Simulation summary

TiGeCl6(11-23) surface (R3)
functional: r²SCAN+rVV10
specific surface energy: 0.21 J m⁻²

platinum titanium oxide Pt2TiO6 (P42/mnm), temperature: 300, mass of: Ti, mass: 195.1
functional: Boltzmann equation in r²SCAN+U, with Ti's mass set to 195.1
orientation-averaged phonon thermal conductivity at 300 K from the Boltzmann transport equation using r²SCAN+U and a modified mass for one element: 23.12 W/(m K)
κL along the highest-κL direction with one element's mass modified (BTE, r²SCAN+U, 300 K): 24.69 W/(m K)
κ_lat along the lowest-conductivity axis (T = 300 K, BTE, r²SCAN+U, mass of one atomic species changed): 22.33 W/(m K)
r²SCAN+U Boltzmann-transport phonon thermal conductivity anisotropy factor (maximum/minimum) at 300 K with one element's atomic mass altered: 1.11
directionally averaged lattice thermal conductivity of the isotopically pure crystal at 300 K from the Boltzmann transport equation using r²SCAN+U, with an altered atomic mass for one element: 23.85 W/(m K)
average phonon linewidth-to-frequency ratio at 300 K from the r2SCAN+U Boltzmann transport equation with the mass of one element modified: 0.73 %

HfTi2GeO8 (C2)
functional: DFT (r2SCAN)
high-frequency dielectric constant ε∞: 5.53
frequency of the lowest Γ-point optical mode: 128 cm⁻¹
maximum phonon frequency ω_max at Γ (with NAC): 857 cm⁻¹
mean polar phonon frequency: 239 cm⁻¹

IrPdPt (P4/nmm)
functional: r²SCAN+rVV10
V/N: 14.6 Å3/atom

Cs4Al2O4(O2) (C2/m)
functional: r²SCAN0
calculated direct gap Eg^dir: 4.27 eV
density: 4.49 g/cm3
E_hull (compound itself excluded from the hull): 49 meV atom⁻¹

sodium indium antimonide NaInSb2 (P21)
functional: AMSET without the carriers' screening of phonons (r²SCAN's bands fitted to HSE06's, with spin-orbit coupling)
POP share of the total hole scattering rate at 600 K (pure crystal): 90 %
best-to-worst-axis S²σ ratio at 600 K from AMSET, at the hole concentration that maximises the best-axis S²σ: 1.4
p-type PF_max (AMSET, best axis, 600 K): 20.7 μW/(cm K²)
AMSET electrical conductivity at 600 K for a hole concentration of 10¹⁹ cm⁻³: 35 S/cm
AMSET-calculated mobility at 600 K for a hole concentration of 10¹⁹ cm⁻³: 22 cm2/V·s

lithium molybdenum oxide LiMo3O6 (P6322), (0001) facet
functional: DFT (r2SCAN)
work function: 2.25 eV

SnBi8Se (Imm2)
functional: r²SCAN+rVV10
magnetization M: 0.00 μB/atom

LiIn5P4Te2(0001) surface (R3m)
functional: DFT (r2SCAN)
specific surface energy: 0.07 J m⁻²

dysprosium thulium sulfide Dy6TmS8 (Fm-3m)
functional: DFT (r2SCAN)
remark: 4f moments left out
magnetization M: 0.00 μB/atom

potassium barium silicide K3BaSi8 (P6/mmm)
functional: DFT (r2SCAN)
V/N: 24.9 Å3/atom

LaSn3SiP3S12 (P1)
functional: DFT (r2SCAN)
density: 3.49 g/cm3
E_hull (compound itself excluded from the hull): 15 meV atom⁻¹
cohesive energy Ec: 3.93 eV/atom